Calculated properties

ZnSeO3 [Pbca] by r2SCAN => high-frequency dielectric constant ε$_∞$ (r2SCAN) 3.50
Zn3ScN3 [P63/mmc] by r2SCAN => high-frequency dielectric constant ε$_∞$ (r2SCAN) 7.70
RbLuO2 [R-3m] by r2SCAN => high-frequency dielectric constant ε$_∞$ (r2SCAN) 3.54
AgAc$_2$LiO$_4$ [P4/mmm] by r2SCAN => high-frequency dielectric constant ε$_∞$ (r2SCAN) 4.93
Bi$_2$Ba$_2$O$_5$ [P2$_1$/c] by r2SCAN => high-frequency dielectric constant ε$_∞$ (r2SCAN) 4.76
AlMg$_2$LiS$_4$ [Pmn2$_1$] by r2SCAN => high-frequency dielectric constant ε$_∞$ (r2SCAN) 3.84
GaBe$_2$GeSiN$_5$ [C222$_1$] by r2SCAN => high-frequency dielectric constant ε$_∞$ (r2SCAN) 4.74
Ga$_2$SrTe$_4$ [I422] by r2SCAN => high-frequency dielectric constant ε$_∞$ (r2SCAN) 8.40
RbCuHfS3 [Cmcm] by r2SCAN => high-frequency dielectric constant ε$_∞$ (r2SCAN) 6.39
ZnInGaO4 [R3m] by r2SCAN => high-frequency dielectric constant ε$_∞$ (r2SCAN) 4.08; vs experimental value: ZnInGaO4 (phase not stated): electronic permittivity = 3.6
YSbSi2As8Te6 [P3] by r2SCAN => high-frequency dielectric constant ε$_∞$ (r2SCAN) 9.85
Li7Cd5GaGe3O16 [P1] by r2SCAN => high-frequency dielectric constant ε$_∞$ (r2SCAN) 3.47